{"formula": "lanthanum scandium oxide (LaScO3)", "sg": "C2/m, #12", "xc": "DFT (PBEsol)", "Sc–neighbour distance averaged over the 5 closest atoms [Å]": 2.071}
{"formula": "In3ScY2N6", "sg": "Pm, #6", "xc": "DFT (PBE)", "Sc–neighbour distance averaged over the 5 closest atoms [Å]": 2.253, "In–neighbour distance averaged over the 5 closest atoms [Å]": 2.299}